We ran optB88-vdW on rev-vdW-DF2 geometries on an ordered monolayer of the phosphonic acid C4H11O3P (R-PO(OH)2 → RPO3* + H2, R = butyl) on pristine (100) facet of Cu (5.26 molecules/nm², 2 per cell) (remark: not checked against measurements; noisy by about 0.05 eV) and found that its work function of the uncoated surface is 4.83 eV. We ran optB88-vdW on rev-vdW-DF2 geometries on an ordered monolayer of the phosphonic acid C6H7O3P (R-PO(OH)2 → RPO3H* + ½ H2, R = phenyl) on pristine (111) facet of Au (3.92 molecules/nm², 2 per cell) (remark: not checked against measurements; noisy by about 0.05 eV; without the herringbone reconstruction) and found that its work function of the uncoated surface is 5.51 eV. When an ordered monolayer of the sulfonic acid C18H38O3S (R-SO3H → RSO3* + ½ H2, R = octadecyl) on pristine (110) facet of Mo (3.58 molecules/nm², 1 per cell) is calculated with optB88-vdW on rev-vdW-DF2 geometries (remark: not checked against measurements; noisy by about 0.05 eV), the work function of the uncoated surface is 4.85 eV. When an ordered monolayer of the amine C12H27N (R-NH2 → RNH2*, R = dodecyl) on pristine (110) facet of W (4.04 molecules/nm², 2 per cell) is calculated with optB88-vdW on rev-vdW-DF2 geometries (remark: not checked against measurements; noisy by about 0.05 eV), the work function of the uncoated surface is 5.07 eV. When an ordered monolayer of the carboxylic acid C13H10O2 (R-COOH → RCOO* + ½ H2, R = biphenyl-4-yl) on uncoated TiN(100) substrate (4.48 molecules/nm², 2 per cell) is calculated with optB88-vdW on rev-vdW-DF2 geometries (remark: not checked against measurements; noisy by about 0.05 eV), the work function of the uncoated surface is 3.18 eV. When an ordered monolayer of the thiol C11H25NS (R-SH → RS* + ½ H2, R = 11-aminoundecyl) on pristine (0001) facet of Ru (5.29 molecules/nm², 1 per cell) is calculated with optB88-vdW on rev-vdW-DF2 geometries (remark: not checked against measurements; noisy by about 0.05 eV), the work function of the uncoated surface is 5.31 eV. When an ordered monolayer of the thiol C18H38S (R-SH → RS* + ½ H2, R = octadecyl) on pristine (111) facet of Rh (4.02 molecules/nm², 1 per cell) is calculated with optB88-vdW on rev-vdW-DF2 geometries (remark: not checked against measurements; noisy by about 0.05 eV), the work function of the uncoated surface is 5.46 eV. When an ordered monolayer of the thiol C4H10S (R-SH → RS* + ½ H2, R = butyl) on pristine (111) facet of Ag (5.56 molecules/nm², 2 per cell) is calculated with optB88-vdW on rev-vdW-DF2 geometries (remark: not checked against measurements; noisy by about 0.05 eV), the work function of the uncoated surface is 4.79 eV. When an ordered monolayer of the carboxylic acid C13H26O2 (R-COOH → RCOO* + ½ H2, R = dodecyl) on pristine (110) facet of Ta (5.21 molecules/nm², 2 per cell) is calculated with rev-vdW-DF2 (remark: not checked against measurements), the work function of the uncoated surface is 5.06 eV. We ran optB88-vdW on rev-vdW-DF2 geometries on an ordered monolayer of the phosphonic acid C12H27O3P (R-PO(OH)2 → RPO3H* + ½ H2, R = dodecyl) on pristine (111) facet of Ir (5.24 molecules/nm², 1 per cell) (remark: not checked against measurements; noisy by about 0.05 eV) and found that its work function of the uncoated surface is 5.77 eV. When an ordered monolayer of the thiol C11H24S (R-SH → RS* + ½ H2, R = undecyl) on pristine (0001) facet of Co (5.44 molecules/nm², 2 per cell) is calculated with optB88-vdW on rev-vdW-DF2 geometries (remark: not checked against measurements; noisy by about 0.05 eV), the work function of the uncoated surface is 5.24 eV.